Simulation summary

[DFT (PBEsol)] YSc₃In₂N₆ (space group P3m1, no. 156), (101̄0) biaxial strain, ε = +4.5%: energy relative to the unstrained cell = 55.71 meV/atom, mean in-plane stress, positive in tension = 14.92 GPa
[r2SCAN meta-GGA] La4Mg3Ga (space group R-3m), +3% uniaxial strain along [1-100]: density of states within about 0.2 eV of the Fermi level = 1.087 states/eV per atom, energy relative to the unstrained cell = 4.551 meV/atom, uniaxial stress, positive in tension = 1.514 GPa
[PET-MAD-S 1.6 (machine-learned potential)] Hf2GaC (space group R-3m) (remark: without LO-TO splitting): highest zone-center phonon frequency = 595 cm⁻¹
[HSE06+D3(BJ)] Hf3Zr2S6Se4 (space group P3m1), at 2 GPa: volume = 21.3 Å³ per atom
[MACE-MPA-0+D3(BJ) (machine-learned potential)] lithium calcium borate (space group P1̄, no. 2): lowest optical phonon at the zone centre (negative if imaginary) = 100.2 cm⁻¹
[r2SCAN+D3(BJ)] BiSbS₃ (space group Pmn2₁, no. 31): density = 5.696 g/cm³, mean distance to the nearest neighbour = 2.568 Å, lattice constant a = 3.910 Å, lattice constant b = 11.47 Å, lattice constant c = 11.10 Å, mean distance from the S site to its first shell of neighbours = 2.658 Å
[vdW-DF2] Na₂MgSiTe₄ (space group I4̄2m, no. 121): volume = 32.8 Å³ per atom
[r2SCAN meta-GGA] CsAgSi₂ (space group P4₂/mmc, no. 131) (remark: doubtful): mean electronic relative permittivity = 5.072, long-wavelength refractive index (mean over directions) = 2.252
[DFT (PBEsol)] scandium disilicate (space group P2₁/c, no. 14), constrained to the Y₂Si₂O₇ lattice: theoretical smallest direct gap = 4.298 eV
[HSE06 hybrid DFT] ZrCuAl (space group P6₃/mmc, no. 194) (remark: doubtful: it includes the strain energy of another functional's geometry): formation energy = -0.40 eV per atom
[PET-MAD-S 1.6 (machine-learned potential)] NbW₃Ru₂C₃ (space group P3m1, no. 156): lowest optical phonon at the zone centre (negative if imaginary) = 50.07 cm⁻¹
[SOGGA] NiAs-type IrSn (space group P6₃/mmc, no. 194), (112̄0) biaxial strain, ε = +0.5%: lowest optical phonon at the zone centre (negative if imaginary) = 108.0 cm⁻¹
[MACE-MPA-0 (machine-learned potential)] Pd₃Ag₂AuO₆ (space group P2/m, no. 10): bulk modulus = 114 GPa
[DFT (PBEsol)] Heusler MnFe₂Si, -1.5% [001] uniaxial strain (remark: without LO-TO splitting): highest zone-center phonon frequency = 354 cm⁻¹
[HSE06 hybrid DFT] Ga2AlB2Sb5 (space group R3m): theoretical band gap = 0.20 eV
[vdW-DF] Na₂LiRhCl₆ (space group R3, no. 146), +1.6% [0001] uniaxial strain: energy relative to the unstrained cell = 0.447 meV/atom, uniaxial stress, positive in tension = 0.361 GPa